Simulation summary

[B3LYP-D4/C-PCM with no outer waters] aqueous [Pd(C2H4NO2)2] complex, square planar, singlet, ligand bound by 2 amine N and 2 carboxyl O; ligand, in any protonation state: glycinate: highest harmonic frequency = 3537 1/cm
[B3LYP-D4/C-PCM with no outer waters] aqueous species Rh(NO3)(H2O)5²⁺, octahedral, singlet, ligand bound by 1 O; ligand, in any protonation state: nitrate: highest harmonic frequency = 3759 1/cm
[B3LYP-D4/C-PCM with no outer waters] aqueous [Ru(CH2N5)(OH)(H2O)4], octahedral, singlet, ligand bound by 1 ring N; ligand, in any protonation state: 5-aminotetrazolate: highest harmonic frequency = 3820 1/cm
[B3LYP-D4/C-PCM with no outer waters] aqueous [Sr(C2H3O2)(OH)(H2O)6] complex, distorted capped square antiprismatic, singlet, ligand bound by 2 carboxyl O; ligand, in any protonation state: acetate: highest harmonic frequency = 3843 1/cm
[B3LYP-D4/C-PCM with no outer waters] [WOCl2(OH)3]²⁻ dianion in the aqueous phase, doublet state, octahedral geometry: highest harmonic frequency = 3835 1/cm
[B3LYP-D4/C-PCM with no outer waters] aqueous species Hf(H2PO4)2(H2O)6²⁺, dodecahedral, singlet, ligand bound by 2 phosphoryl O, protonated at phosphoryl O ×4; ligand, in any protonation state: phosphate: highest harmonic frequency = 3816 1/cm
[B3LYP-D4/C-PCM with no outer waters] aqueous species Mn(C5H7O2)(H2O)4²⁺, octahedral, quintet, ligand bound by 2 carbonyl O; ligand, in any protonation state: acetylacetonate: highest harmonic frequency = 3824 1/cm
[B3LYP-D4/C-PCM with no outer waters] aqueous [WO(C2H4NO2)(OH)2(H2O)] complex, distorted octahedral, doublet, ligand bound by 1 amine N and 1 carboxyl O; ligand, in any protonation state: glycinate: highest harmonic frequency = 3787 1/cm
[B3LYP-D4/C-PCM with no outer waters] [Cu(C2H3O2)3]²⁻ dianion in the aqueous phase, distorted T-shaped, singlet, ligand bound by 3 carboxyl O; ligand, in any protonation state: acetate: highest harmonic frequency = 3155 1/cm
[B3LYP-D4/C-PCM with no outer waters] aqueous [CoI2(H2O)4] complex, spin-3/2 octahedral complex: highest harmonic frequency = 3811 1/cm
[B3LYP-D4/C-PCM with no outer waters] [Cr(C3H4N2)2(H2O)4]³⁺(aq), octahedral, quartet, ligand bound by 2 ring N, protonated at ring N ×2; ligand, in any protonation state: imidazole: highest harmonic frequency = 3795 1/cm
[B3LYP-D4/C-PCM with no outer waters] aqueous [Hf(C6H4O2)2(H2O)3] complex, distorted pentagonal bipyramidal, singlet, ligand bound by 4 phenolic O; ligand, in any protonation state: catecholate: highest harmonic frequency = 3830 1/cm
[B3LYP-D4/C-PCM with no outer waters] aqueous species V(C2H5NO2)(OH)(H2O)4²⁺, octahedral, triplet, ligand bound by 1 carboxyl O, protonated at amine N; ligand, in any protonation state: glycinate: highest harmonic frequency = 3821 1/cm